[DFT (r2SCAN)] K2CaSn2S4 (space group C2/m), (010) slab, 6.0 Å film: γ_surf = 0.4 J m-2
[DFT (LDA)] La3Cu4P4 (space group Immm), neutral P vacancy (5-fold site), 33-atom cell, from the pure elements (remark: doubtful: it includes the strain energy of another functional's geometry): energy of formation = 3.3 eV
[hybrid DFT (HSE06)] UNi4Pt (space group R3m): theoretical electronic band gap = 0.0 eV
[DFT (r2SCAN)] WMn2 (space group Fd-3m), substitutional chromium on the manganese site (CrMn), 1 in 16: density of electronic states g(E) within roughly 0.4 eV on either side of the Fermi level = 1.203 states/eV per atom
[rigid-ion Morse (force field)] Ba5SrZrO8 (space group Immm): transverse sound velocity vt of the polycrystalline aggregate = 2.464 km s⁻¹, Debye characteristic temperature from elastic data = 298.1 K
[DFT (LDA)] cobalt ditelluride (space group C2/m): formation enthalpy = -0.2 eV atom⁻¹ [measured: CoTe2 (Pnnm): formation enthalpy -19.5 kcal/mol (measured at 603-723 K, corrected to 298 K with estimated heat capacity change, emf cell)]
[hybrid DFT (HSE06)] ordered W0.2Mo0.8N (space group P-6m2), substitutional carbon on the nitrogen site (CN) (site 3 of 3), 1 in 20: density of electronic states g(E) within roughly 0.4 eV on either side of the Fermi level = 0.437 states/eV per atom
[PET-OMat-S+D3(BJ) (machine-learned potential)] FeNb2S6 (space group Cm): bulk modulus B0 = 55 GPa
[DFT (r2SCAN)] AuCu (space group Pmma), neutral Cu vacancy, 32-atom cell: density of electronic states g(E) within roughly 0.4 eV on either side of the Fermi level = 0.269 states/eV per atom
[DFT (PBEsol)] Ag2CuSbTe4 (space group I-42m): theoretical electronic band gap = 0.0 eV
[SG4] quadruple perovskite NaCu3V4O12, substitutional cadmium on the copper site (Cd(Cu)), 1 in 6 (remark: doubtful: it includes the strain energy of another functional's geometry): energy of substitution = -0.5 eV
[DFT (r2SCAN)] Na2Te3Mo3O16 (space group C2), neutral lithium interstitial defect (Li(i)), 24-atom cell (remark: doubtful: the result may have an error that comes from the set-up or the analysis): largest local spin magnetic moment μ_spin = 0.325 Bohr magnetons